compound & symmetry & functional & result \\
\hline
BaClNO3 & Pnma, #62 & r2SCAN & average Bader volume per Ba atom 24.5 Å³; average Bader volume per N atom 5.4 Å³; average Bader volume per Cl atom 27.6 Å³; average Bader volume per O atom 13.8 Å³ \\
LaMg2AgAu4 & R-3m & r2SCAN & average Bader volume per La atom 22.5 Å³; average Bader volume per Mg atom 6.2 Å³; average Bader volume per Ag atom 17.6 Å³; average Bader volume per Au atom 28.5 Å³ \\
PdTi2Zn & I4/mmm, #139 & r2SCAN & average Bader volume per Ti atom 11.6 Å³; average Bader volume per Pd atom 21.9 Å³; average Bader volume per Zn atom 16.6 Å³ \\
BaO10Pa4 & I4/mmm, #139 & r2SCAN & average Bader volume per Ba atom 23.2 Å³; average Bader volume per Pa atom 15.8 Å³; average Bader volume per O atom 12.6 Å³ \\